Simulation summary

Crystal  Symmetry  System  Theory  E_form [eV/atom]
Sc3InN4  C2/m  C2/m order with 38% unlike pairs  PET-MAD-S 1.6 (machine-learned potential)  -1.6